Computed values

## CsRbK4Te2H2 (I4/mmm)
r²SCAN0+SOC results
calculated band gap: 3.90 eV

## hexagonal Pd2Ge (P-62m)
HISS results
calculated band gap: 0.00 eV

## SiSSe (C2/m), -1.5% (001) biaxial strain
DD-r²SCANH results
calculated band gap: 4.29 eV

## Pb2ZnO3 (Immm)
HSE results
calculated band gap: 1.54 eV